Simulation summary

Formula; Symmetry; System; Theory; Remark; Result
Sr₂IrInO₆; C2/m; neutral Sr-site vacancy, 30-atom supercell, referenced to the pure elements; mBEEF; doubtful: it includes the strain energy of another functional's geometry; ΔE_f 6.88 eV
NbIr; Pmma; Ir-site Ga (site 1 of 2), 1 out of 12; HSE06; doubtful: the average over energy may be far from the value at the Fermi level itself, and can even change the other way; density of states within about 0.4 eV of the Fermi energy 0.633 states/eV per atom
CoPdNi3; R3m; -; EAM (force field); without LO-TO splitting; ω_max(Γ) 296 cm-1
BeHg₃S₄(100); I4̄2m; 5.6 Å thick layer; HSE06; -; "mean distance to the closest neighbouring atom 2.211 Å; separation of the film's two opposite outermost atomic planes 6.198 Å; separation of the closest pair of atoms 2.073 Å"
BaSr₃Zn₂; C2/m; neutral Sr-site vacancy (site 3 of 3), 36-atom supercell, referenced to the pure elements; PET-MAD-S 1.6 (machine-learned potential); -; ΔE_f 1.11 eV
Hf₃NiC; Cmcm; -; HSEsol; -; density of states within about 0.4 eV of the Fermi energy 0.473 states/eV per atom
CoNi₃Al₃; Imm2; -; r2SCAN; -; E_form -0.34 eV per atom
KB3H8; Cmcm; -; HSE06; -; "calculated maximum gap around the Fermi energy 7.017 eV; calculated energy separation between the highest filled and lowest empty states 7.017 eV"
BaNiGe; Pnma; (100) surface, 5.9 Å film; r2SCAN; -; vacuum work function 1.70 eV
Nb₉Pd₂₅Au₂; Immm; middle pair; HSE12s; doubtful: it includes the strain energy of another functional's geometry; pairwise interaction energy ΔE_int (positive = repulsive) -0.005 eV
Co₅Ge₃; Cmmm; -; PBEsol; -; "unit cell dimension a 6.469 Å; lattice parameter b 7.505 Å; lattice constant c 3.687 Å"
BaSrPdAl; R3m; neutral Ba-on-Sr antisite, 28-atom cell; r2SCAN; -; "average outward breathing displacement of the defect's nearest neighbours 0.008 Å; displacement d_max of the most displaced host atom 0.030 Å"
Mg₃RhCu₂In₃(101̄0); P6̄2m; 13.1 Å thick layer; SOGGA; doubtful; density of states within about 0.2 eV of the Fermi energy 0.373 states/eV per atom
2H-TaSe₂; -; Ta-site Al, 1 out of 8; MS0; doubtful: the cells may differ in a second way, such as a distortion that only some of them made, so their differences needn't come from the stated change; density of states within about 0.4 eV of the Fermi energy 0.508 states/eV per atom
RbKSc₂S₄; P6̄m2; -; PBE0; -; "calculated maximum gap around the Fermi energy 3.551 eV; calculated energy separation between the highest filled and lowest empty states 3.551 eV"
PtNi2Cu4; R3m; -; PBEsol; -; "unit cell dimension a 2.578 Å; lattice constant c 42.97 Å"